Calculated properties

tetragonal Mg2AuGaSe4 (space group I-42m), pressure: 6 GPa; hybrid DFT (HSE06); calculated minimum direct band gap: 2.204 eV
La2Zn2AsSbO2 (space group P4mm), +0.8% biaxial strain in the (001) plane; DFT (r2SCAN); volume: 20.4 Å³/atom
cubic TaTiFe4 (space group F-43m), lattice parameters set to HfTiFe4 values; DFT (r2SCAN) (remark: doubtful); DOS near EF (about ±0.2 eV): 0.698 states/eV per atom; spin polarization near the Fermi level: -11.61 %; highest spin moment of any atom: 2.514 μB
trigonal NaRhSe2 (space group P-3m1); PET-OMat-S (machine-learned potential); lowest ω_opt(Γ) (< 0 if imaginary): 110.6 cm-1
hexagonal MgNi2Cu3 (space group P6/mmm); DFT (PBEsol) (remark: without LO-TO splitting); highest phonon wavenumber at q = 0 (without LO–TO splitting): 361 cm-1
HfZrMoRh (space group P4mm), at 6 GPa; mBEEF; volume: 16.9 Å³/atom
tetragonal YPtInAl4 (space group P4/mmm); DFT (r2SCAN); ρ(300 K): 17.9 uOhm cm
MgTiCuZn (space group F-43m); PET-OMat-S (machine-learned potential); lowest ω_opt(Γ) (< 0 if imaginary): 122.4 cm-1
tetragonal Ca2P (space group I41/amd); DFT (PBEsol); volume: 32.5 Å³/atom
monoclinic In3GaP3As (space group Pm); DFT-LDA; volume: 24.1 Å³/atom
orthorhombic CaLaCu (space group Cmcm); HSE12; lowest ω_opt(Γ) (< 0 if imaginary): 49.29 cm-1
orthorhombic Mg2ThS4 (space group Cmmm); DFT (PBEsol); lowest ω_opt(Γ) (< 0 if imaginary): 52.98 cm-1; direction-averaged optical dielectric constant: 6.099; direction-averaged n(0): 2.470